Calculated properties

formula & case & functional & remark & result \\
\hline
amorphous In-Zn mixed oxide with a molar In-to-Zn ratio of 1:3 & Zn atom (bonded to 4 O; 3.83 Å from the defect) at interstitial H (charge +1; as a hydroxyl; nearest metals Zn at 2.4 Å, Zn at 2.4 Å, Zn at 2.6 Å, Zn at 2.6 Å and In at 2.6 Å) & LAK on r²SCAN geometries & such values missed their lab check; a learned potential made the glass & quadrupole coupling C_Q of ⁶⁷Zn 16.2 MHz \\
amorphous In-Ga-Zn oxide (In:Ga:Zn = 2:1:2) & Zn atom (with a share of the trapped electrons; neighbours O at 1.95, 2.01 and 2.07 Å; nearest metal Ga at 2.41 Å; 1.89 Å from the defect) at an O vacancy holding one H (charge -1; as H on metal; the missing O was bonded to 1 In, 1 Ga and 1 Zn; nearest metals Ga at 1.8 Å, Zn at 1.9 Å, Zn at 2.5 Å, In at 2.7 Å and Ga at 3.6 Å) & HSE06 on r²SCAN geometries & such values missed their lab check; a learned potential made the glass; it may ionize in a larger cell; metals trap two of the electrons, and in HSE06 such forms are almost never as stable as charge +1 & quadrupole coupling C_Q of ⁶⁷Zn -20.4 MHz; field-gradient asymmetry η 0.51 \\
amorphous In-Zn mixed oxide with a molar In-to-Zn ratio of 1:5 & Zn atom (bonded to 4 O at 1.95 to 2.06 Å), pristine structure from quench run 6 & r²SCAN with semicore states & such values missed their lab check; a learned potential made the glass & quadrupole coupling C_Q of ⁶⁷Zn 23.2 MHz \\
amorphous In-Ga-Zn oxide (In:Ga:Zn = 1:3:6) & Zn atom (bonded to 4 O at 1.90 to 2.13 Å), defect-free, quenched sample 6 & r²SCAN with semicore states & such values missed their lab check; a learned potential made the glass & quadrupole coupling C_Q of ⁶⁷Zn -26.2 MHz \\